Simulation summary

With GGA-PBEsol, we obtain for CaRhSiN [P4/nmm] a bulk modulus of 126 GPa.
Calculations on TiCu5 [Cmmm] with HSE06 hybrid DFT yield a bulk modulus of 130 GPa.